DFT results

Compound; Space group; Theory; E_g^dir − E_g (DD-r2SCANH) [eV]
Be₂SiO₄; I-42d; DD-r2SCANH; 0.06
TlGeCl₃; Pna2₁; DD-r2SCANH with spin-orbit coupling; 0.06